Compound  Functional  Remark  Result
MoTe2, doped with 10^19.5 cm⁻³ Nb, grown at 800 °C with anion share 0.8  Ours   (r²SCAN)  -  log10 p (cm^-3) 19.28; acceptor ionization energy 0.0649 eV; thermodynamic supersaturation -0.513 eV
4H polytype of SiC containing 10^16.4 Ga dopant atoms/cm³ after 2200 °C growth in a 10^−1 bar hydrogen ambient with anion share 1 followed by annealing at 1200 °C  Ours   (r²SCAN)  hydrogen from H2 or its compound with the anion, whichever gives it the lower chemical potential  log10 p (cm^-3) 16.17; acceptor ionization energy 0.183 eV; log10 of the compensating charge concentration in cm⁻³ 13.71
GaSb grown in a hydrogen ambient (10^−1 bar, 600 °C, anion share 0.6) with Zn at a doping level of 10^19.38 cm⁻³ and given a post-growth anneal at 400 °C  Ours   (r²SCAN)  -  log10 p (cm^-3) 19.38; acceptor ionization energy 0.0106 eV; log10 of the compensating charge concentration in cm⁻³ 12.21; thermodynamic supersaturation -0.720 eV
GaSb grown at 550 °C with anion share 0.42, incorporating 20% GaAs and 10^15.3 beryllium atoms per cm³  VASP (PBEsol with hybrid band edges)  -  log10 p (cm^-3) 17.20; acceptor ionization energy 0.0121 eV; thermodynamic supersaturation -1.04 eV
GaSb (dopant: Be, doping density: 10^20.3/cm³, growth: 680 °C at anion share 0.8)  Ours   (r²SCAN)  -  log10 p (cm^-3) 20.30; acceptor ionization energy 0.00997 eV; base-10 logarithm of the equilibrium solubility in cm⁻³ 20.57; thermodynamic supersaturation -0.195 eV
SnS, doped with 10^20.5 cm⁻³ Na and 10^20.3 cm⁻³ Sb, grown at 700 °C with anion share 0.8  Ours   (r²SCAN)  -  log10 p (cm^-3) 20.40; acceptor ionization energy 0.00141 eV; base-10 logarithm of the equilibrium solubility in cm⁻³ 20.87; thermodynamic supersaturation -0.0303 eV
GaAs (dopant: Be, doping density: 10^18.16/cm³, growth: 400 °C at anion share 0.55)  VASP (PBEsol with hybrid band edges)  -  log10 p (cm^-3) 18.16; acceptor ionization energy 0.0202 eV; log10 of the compensating charge concentration in cm⁻³ 12.11; thermodynamic supersaturation -0.229 eV
InAs with 47% GaAs, doped with 10^19.3 cm⁻³ Zn, grown at 500 °C with anion share 1  VASP (PBEsol with hybrid band edges)  -  log10 p (cm^-3) 19.27; thermodynamic supersaturation 0.0817 eV
WS2 (dopant: Nb, doping density: 10^19/cm³, growth: 1100 °C at anion share 0.75)  VASP (PBEsol)  -  log10 p (cm^-3) 18.40; base-10 logarithm of the equilibrium solubility in cm⁻³ 20.90; thermodynamic supersaturation -1.13 eV
GaSe, doped with 10^18.3 cm⁻³ Cd and 10^16 cm⁻³ O, grown at 900 °C with anion share 1  Ours   (r²SCAN)  -  log10 p (cm^-3) 17.70; acceptor ionization energy 0.124 eV; base-10 logarithm of the equilibrium solubility in cm⁻³ 18.03; thermodynamic supersaturation 0.105 eV
GaAs grown at 600 °C with anion share 0.42, incorporating 35% AlAs and 10^17.55 beryllium atoms per cm³  Ours   (r²SCAN)  -  log10 p (cm^-3) 17.49; acceptor ionization energy 0.0334 eV; thermodynamic supersaturation -0.728 eV
CuGaO2 (dopant: Mg, doping density: 10^19.5/cm³, growth: 625 °C at anion share 0.5 and Cu share 1)  Ours   (r²SCAN)  -  log10 p (cm^-3) 18.90; acceptor ionization energy 0.452 eV; thermodynamic supersaturation -0.715 eV
diamond (C) doped with boron to 10^20.1 cm⁻³ at a growth temperature of 1700 °C  VASP (PBEsol)  -  log10 p (cm^-3) 19.77; thermodynamic supersaturation -0.200 eV
4H-SiC, doped with 10^20.2 cm⁻³ Al, grown at 2200 °C with anion share 1 and 10^−2.5 bar of hydrogen, annealed at 1950 °C  VASP (PBEsol with hybrid band edges)  hydrogen from H2 or its compound with the anion, whichever gives it the lower chemical potential  log10 p (cm^-3) 17.84; log10 of the compensating charge concentration in cm⁻³ 17.87; base-10 logarithm of the equilibrium solubility in cm⁻³ 20.36; thermodynamic supersaturation -0.126 eV
ZnTe, doped with 10^18 cm⁻³ P, grown at 1000 °C with anion share 0  Ours   (r²SCAN)  -  log10 p (cm^-3) 18.00; acceptor ionization energy 0.0447 eV; base-10 logarithm of the equilibrium solubility in cm⁻³ 20.34; thermodynamic supersaturation -1.19 eV
GaSb, doped with 10^20.6 cm⁻³ Zn, grown at 700 °C with anion share 0.73  Ours   (r²SCAN)  -  log10 p (cm^-3) 20.60; acceptor ionization energy 0.0106 eV